First-principles data

Sb diffusion along the coincidence interface of Rh(111) with Al-terminated α-Al2O3(0001), matched at 3:1 surface cells, rotated by 30°, Al2O3 strained by -2.2% and -2.2% / RPBE (remark: the same calculation in r2SCAN missed its lab check; an idealized interface; the cell's two interfaces act on each other across the thin layer) / Sb_Rh–V_Rh pair migration barrier along [-101] 1.72 eV / Sb_Rh–V_Rh pair migration barrier along [1-21] 1.72 eV
Sb diffusion along the Σ11 (113)[1-10] symmetric tilt grain boundary in fcc Rh / RPBE (remark: the same calculation in r2SCAN missed its lab check) / Sb_Rh–V_Rh pair migration barrier along [1-10] 1.12 eV / Sb_Rh–V_Rh pair migration barrier along [33-2] 1.90 eV